## Mn occupying an Al site at the coincidence-site-lattice Σ7 (321)[-111] symmetric tilt boundary in CsCl-type NiAl, lowest-energy site, one solute atom per 0.92 nm²
r²SCAN results
shortest Mn-Ni distance from the solute: 2.50 Å
shortest Mn-Al distance from the solute: 2.68 Å
Bader charge of the Mn solute: 0.64 e
Hirshfeld magnetic moment of the Mn solute: 3.83 μB
Voronoi volume of the Mn solute: 13.9 Å³